Computed values

r²SCAN run on Ir7Ga in Fm-3m, No. 225 finished: lattice constant a = 7.683 Å, density = 20.73 g/cm³, mean distance to the nearest neighbour = 2.716 Å
PBEsol run on Co2Pd2Ni in I4mm finished: lattice constant a = 2.609 Å, lattice constant c = 17.85 Å, density = 10.64 g/cm³, mean distance to the nearest neighbour = 2.496 Å